When the band of the Si-O stretch of OH bonded to Si (mixed with the motion of the slab's own bonds; one mode per cell) at the reacting site before the step O-HfCl3* + H2 → O-HfHCl2* + HCl (earlier: HfCl4 binds at O-H and loses Cl as HCl) on α-cristobalite SiO2(101) with 4.9 single silanols per nm² (1.6 nm² cell) is calculated with rev-vdW-DF2 (remark: such values missed their lab check in r2SCAN+rVV10), the harmonic frequency is 902 cm⁻¹.